First-principles data

Compound & Symmetry & Functional & Result \\
\hline
monoclinic Cs$_{3}$HSe$_{2}$O$_{8}$ & C2/c & r²SCAN & average QTAIM atomic volume of Cs 35.9 Å3; average QTAIM atomic volume of H 1.2 Å3; average QTAIM atomic volume of Se 8.7 Å3; average QTAIM atomic volume of O 18.5 Å3 \\
monoclinic CeCuSe$_{2}$ & P2$_{1}$/c & r²SCAN & average QTAIM atomic volume of Ce 20.6 Å3; average QTAIM atomic volume of Cu 14.2 Å3; average QTAIM atomic volume of Se 28.3 Å3 \\